First-principles data

| Compound | Space group | measured | Method | Calculated E_g [eV] |
|---|---|---|---|---|
| P2O5 | Fdd2 | P2O5 (amorphous): optical gap 8.6 eV (UV absorption edge) | HSE06 | 7.68 |
| SiHBr | P21/m | - | HSE06 | 2.88 |
| TlCuHfSe3 | Cmcm | - | HSE06 | 1.26 |
| Na4O(NO2)2 | Fmmm | - | HSE06 | 2.11 |